Formula & Symmetry & Case & Theory & Remark & Highest optical phonon frequency at Γ [cm-1] \\
\hline
InGaSeTe & P3m1, No. 156 & - & rVV10 & without LO-TO splitting & 237 \\
Ga$_3$AlN$_4$ & I$\bar{4}$2m, No. 121 & biaxial ε$_∥$ = +2.4%, (001) plane & r2SCAN & without LO-TO splitting & 693 \\
ScNi5 & Cmmm & - & r2SCAN & without LO-TO splitting & 289 \\
Ga2SiS & I-42d & - & r2SCAN+D4 & without LO-TO splitting & 417 \\
Hf$_3$TaP & Pm$\bar{3}$m, No. 221 & - & PBEsol & without LO-TO splitting & 531 \\
Ga$_4$C$_3$ & R$\bar{3}$m, No. 166 & biaxial ε$_∥$ = -1.6%, (0001) plane & PET-OMat-S (machine-learned potential) & without LO-TO splitting & 647 \\
Sr$_2$AuO$_2$Br & R$\bar{3}$m, No. 166 & - & PBEsol & without LO-TO splitting & 595 \\
CdBr$_3$ & C2, No. 5 & - & r2SCAN & doubtful: it relaxed to a cell whose proportions differ from the given one's by over 8%; without LO-TO splitting & 194 \\
SrZrTeO$_6$ & P312, No. 149 & - & MACE-MPA-0 (machine-learned potential) & without LO-TO splitting & 654 \\
PdO$_2$ & R$\bar{3}$m, No. 166 & - & optPBE-vdW & without LO-TO splitting & 558 \\
Y6C3Se2S & C2/m & at 1.5 GPa & MACE-MPA-0 (machine-learned potential) & without LO-TO splitting & 420 \\
Li$_2$MgHgSb$_2$ & P$\bar{4}$m2, No. 115 & - & PBEsol & without LO-TO splitting & 313 \\